Calculated properties

formula  system  functional  remark  valence band maximum of the slab's upper half relative to vacuum [eV]  LUMO level of the upper half of the slab relative to vacuum [eV]
a rearranged form of hydroxylated tetragonal SrTiO3(001), SrO-ended, with OH that bridge two Sr and lattice OH, after adsorbing 6.6 HCl per nm²  1.21 nm² cell  r²SCAN+rVV10  a rebuilt layer, which a real surface needn't reach  -6.73  -4.22
OH-covered Si(111), one OH per surface Si, after OH→F exchange of 5.2 groups per nm²  surface unit cell of 1.15 nm²  HSE06//r²SCAN+rVV10  r2SCAN+rVV10 missed its lab check on level shifts  -6.10  -4.53